formula  space group  theory  directional harmonic mean hole mass ⟨1/m$_h$*⟩⁻¹ [m_e]
Cu$_2$InAlS$_4$  No. 121  r2SCAN  0.529